Simulation summary

Compound, Symmetry, System, Method, Result
Ge2Si5H2, Cm, -, r²SCAN+D4, mean atomic volume 20.6 Å3/atom
Mo₄Al₆Mg₃Se₆S₁₄, P3, -, HSE06 hybrid DFT, calculated minimum direct band gap 1.12 eV; calculated band gap including spin-orbit coupling 0.43 eV
ScInNH₂S₂Cl, P2₁/m, (001) slab, "HSE06, as a correction to r²SCAN+rVV10", ionisation energy (IE) of the most stable crystal face calculated with HSE06 6.83 eV; electron affinity (EA) from the HSE06 hybrid functional 4.28 eV
Ca3Pb4S7, C2/m, -, r²SCAN+rVV10, mean atomic volume 24.9 Å3/atom
PbSnTe2, Pmc21, -, G0W0 with spin-orbit coupling, calculated E_gap 0.46 eV
thallium cobalt rhodium oxide (TlCoRhO₄), Pnma, (001) slab, r2SCAN meta-GGA, surface energy σ 0.24 J/m²
niobium sulfide (Nb₅S₂), I4/mmm, -, r²SCAN+rVV10, shear modulus 37 GPa; Young's modulus (Y) 99 GPa
ε-SnAg₃, -, (001) slab, "BEEF-vdW, on RPBE's structures", E_ads(S) from BEEF-vdW -0.31 eV
BaCu₃Ni₄P₈O₂₈, P2, -, r²SCAN+U, largest site-resolved magnetic moment 1.75 Bohr magnetons; volume magnetization μ_0M 0.02 T; energy advantage of parallel spin alignment over the best alternative arrangement -8 meV per magnetic atom
LaCuO3, Im-3, -, r2SCAN meta-GGA, crystal density 7.30 g/cm^3; decomposition energy (negative if stable) 15 meV atom⁻¹; atomization energy per atom 5.52 eV atom⁻¹
Al₃ZnGeN₅, P1, -, HSE06 hybrid DFT, calculated E_gap 4.23 eV
Fe₃Co₂ intermetallic, R3̄m, -, r2SCAN meta-GGA, crystal density 8.29 g/cm^3; decomposition energy (negative if stable) 34 meV atom⁻¹; atomization energy per atom 4.84 eV atom⁻¹; N(E_F) 0.42 per eV per atom